First-principles data

Sc₂ZnS₄ (space group No. 227), temperature: 300, grain: 50 | Boltzmann equation in PET-MAD, on a structure that the potential relaxed and DFT didn't | relative weight of the Wigner coherence term in κ_lat at room temperature (BTE with an ML interatomic potential): 4 % | 4ph share of the total scattering rate of heat-carrying phonons at room temperature (phonon BTE with an ML potential): 6 % | κ-weighted median phonon MFP (MLIP, BTE, 300 K): 105.1 nm | mean phonon thermal conductivity κph at room temperature and 50 nm grain size from the Boltzmann transport equation with a machine-learned interatomic potential: 3.71 W/mK
FePTe (space group No. 14), temperature: 300 | Boltzmann equation in PET-MAD, on a structure that the potential relaxed and DFT didn't | relative weight of the Wigner coherence term in κ_lat at room temperature (BTE with an ML interatomic potential): 1 % | 4ph share of the total scattering rate of heat-carrying phonons at room temperature (phonon BTE with an ML potential): 2 % | κ-weighted median phonon MFP (MLIP, BTE, 300 K): 140.2 nm
RhBaKAs₂ (space group No. 63), temperature: 300 | Boltzmann equation in PET-OMAD, on a structure that the potential relaxed and DFT didn't | relative weight of the Wigner coherence term in κ_lat at room temperature (BTE with an ML interatomic potential): 10 % | 4ph share of the total scattering rate of heat-carrying phonons at room temperature (phonon BTE with an ML potential): 9 % | κ-weighted median phonon MFP (MLIP, BTE, 300 K): 12.8 nm
Na2NiO3 (space group C2/m), temperature: 300 | Boltzmann equation in PET-MAD, on a structure that the potential relaxed and DFT didn't | relative weight of the Wigner coherence term in κ_lat at room temperature (BTE with an ML interatomic potential): 5 % | 4ph share of the total scattering rate of heat-carrying phonons at room temperature (phonon BTE with an ML potential): 17 % | κ-weighted median phonon MFP (MLIP, BTE, 300 K): 20.5 nm
HgCaF₄ (space group No. 59), temperature: 300 | Boltzmann equation in PET-MAD, on a structure that the potential relaxed and DFT didn't | relative weight of the Wigner coherence term in κ_lat at room temperature (BTE with an ML interatomic potential): 29 % | 4ph share of the total scattering rate of heat-carrying phonons at room temperature (phonon BTE with an ML potential): 12 % | κ-weighted median phonon MFP (MLIP, BTE, 300 K): 5.2 nm
RhSbS (space group No. 198), temperature: 300 | Boltzmann equation in PET-MAD, on a structure that the potential relaxed and DFT didn't | relative weight of the Wigner coherence term in κ_lat at room temperature (BTE with an ML interatomic potential): 0.0 % | 4ph share of the total scattering rate of heat-carrying phonons at room temperature (phonon BTE with an ML potential): 3 % | κ-weighted median phonon MFP (MLIP, BTE, 300 K): 110.2 nm
Ag₃K₃P₂ (space group No. 166), temperature: 300 | Boltzmann equation in PET-MAD, on a structure that the potential relaxed and DFT didn't | relative weight of the Wigner coherence term in κ_lat at room temperature (BTE with an ML interatomic potential): 18 % | 4ph share of the total scattering rate of heat-carrying phonons at room temperature (phonon BTE with an ML potential): 17 % | κ-weighted median phonon MFP (MLIP, BTE, 300 K): 8.5 nm
Nb₂Na₂TeS₃ (space group No. 156), temperature: 300 | Boltzmann equation in PET-MAD, on a structure that the potential relaxed and DFT didn't | relative weight of the Wigner coherence term in κ_lat at room temperature (BTE with an ML interatomic potential): 2 % | 4ph share of the total scattering rate of heat-carrying phonons at room temperature (phonon BTE with an ML potential): 7 % | κ-weighted median phonon MFP (MLIP, BTE, 300 K): 28.4 nm
CaIBr (space group No. 62), temperature: 300 | Boltzmann equation in PET-MAD, on a structure that the potential relaxed and DFT didn't | relative weight of the Wigner coherence term in κ_lat at room temperature (BTE with an ML interatomic potential): 9 % | 4ph share of the total scattering rate of heat-carrying phonons at room temperature (phonon BTE with an ML potential): 20 % | κ-weighted median phonon MFP (MLIP, BTE, 300 K): 13.8 nm
RuPSe (space group No. 14), temperature: 300 | Boltzmann equation in PET-MAD, on a structure that the potential relaxed and DFT didn't | relative weight of the Wigner coherence term in κ_lat at room temperature (BTE with an ML interatomic potential): 1 % | 4ph share of the total scattering rate of heat-carrying phonons at room temperature (phonon BTE with an ML potential): 3 % | κ-weighted median phonon MFP (MLIP, BTE, 300 K): 86.1 nm
MoSc₆O₁₂ (space group No. 148), temperature: 300 | Boltzmann equation in PET-MAD, on a structure that the potential relaxed and DFT didn't | relative weight of the Wigner coherence term in κ_lat at room temperature (BTE with an ML interatomic potential): 23 % | 4ph share of the total scattering rate of heat-carrying phonons at room temperature (phonon BTE with an ML potential): 9 % | κ-weighted median phonon MFP (MLIP, BTE, 300 K): 16.9 nm
M'-type TaLuO₄, temperature: 300 | Boltzmann equation in PET-MAD, on a structure that the potential relaxed and DFT didn't | relative weight of the Wigner coherence term in κ_lat at room temperature (BTE with an ML interatomic potential): 6 % | 4ph share of the total scattering rate of heat-carrying phonons at room temperature (phonon BTE with an ML potential): 4 % | κ-weighted median phonon MFP (MLIP, BTE, 300 K): 18.2 nm